First-principles data

[DFT (r2SCAN)] AgAl3 (Pm-3m): V/N = 16.5 A^3/atom
[DFT-PBE] Nb2C (P-3m1) (remark: without LO-TO splitting): highest-frequency Γ mode without LO–TO splitting = 605 cm-1
[DFT-PBE] CoPt2NiAl4 (Amm2), +1.5% biaxial strain in the (001) plane: DOS near EF (about ±0.2 eV) = 0.503 states/eV per atom
[DFT-PBE] InAlPSb (R3m), +2% biaxial strain in the (0001) plane: DOS near EF (about ±0.2 eV) = 0.073 states/eV per atom, strain-induced change in total energy = 7.025 meV/atom, average in-plane stress (σxx + σyy)/2 (tensile > 0) = 1.938 GPa